DFT results

Formula	Case	Method	Remark	Molecular adsorption energy (negative if bound) [eV]
bare W(110) surface	bis(ethylbenzene)molybdenum adsorbed on a full inhibitor layer of butanethiol (bound by BuSH → C4H9S* + ½ H2; 6.1 per nm²), less one molecule per cell,, lateral cell area: 1.48 nm²	optB88-vdW//r2SCAN+rVV10	not checked against measurements; a structure isn't fully relaxed; the reference layer relaxed to a lower form	-0.81